Simulation summary

- MgCd3S2Se2 (Cm), -2% biaxial strain in the (001) plane: r2SCAN average electron effective mass 0.16 m₀
- rhombohedral HfZnO3 (R3c, No. 161), strained +1.5% in shear between [11-20] and [0001]: PBEsol average electron effective mass 0.39 m₀
- rhombohedral SnCd2GeO6 (R3, No. 146): LDA average electron effective mass 0.16 m₀
- cubic TiPbO3 (Pm-3m, No. 221): PBE+U (remark: doubtful) average electron effective mass 0.74 m₀
- Pt2ZrTiS8, sheet, on the lattice of Hf2ZrTiS8: PBE (remark: doubtful) average electron effective mass 0.81 m₀
- orthorhombic ZnCd2Se3 (Imm2, No. 44): PBE average electron effective mass 0.06 m₀
- orthorhombic MgSiAs2O8 (Amm2, No. 38), +2% strain along [010], no Poisson relaxation: mBJ average electron effective mass 0.51 m₀
- monoclinic ZnCd2MgSe4 (Pm, No. 6): PBE average electron effective mass 0.10 m₀
- triclinic Sn3Ge3Si6N16 (P1, No. 1), (010)-plane biaxial strain: -0.75%: PBEsol average electron effective mass 0.34 m₀
- monoclinic Mg5PbS3Se3 (Cm, No. 8): r2SCAN average electron effective mass 0.97 m₀
- orthorhombic Ge2Si (Imma, No. 74): PBEsol average electron effective mass 0.19 m₀
- rhombohedral AgLiF2 (R-3m, No. 166), under uniaxial strain of -3% in the [1-100] direction: PBE+D3(BJ) average electron effective mass 1.05 m₀
- 27R-SiC (R3m), +1% biaxial strain in the (0001) plane: LDA average electron effective mass 0.38 m₀ [experimental value: unstrained SiC (α, P63mc): electron mass 0.6 m_e (averaged effective mass)]
- tetragonal Ga2CdO4 (I-4, No. 82), at 4 GPa: PBE average electron effective mass 0.26 m₀
- monoclinic In2Sb2S3Te3 (Cm, No. 8): LDA average electron effective mass 0.22 m₀
- trigonal GeSi3C4 (P3m1, No. 156), under uniaxial strain of +1.5% in the [0001] direction: GFN1-xTB (tight binding) average electron effective mass 0.60 m₀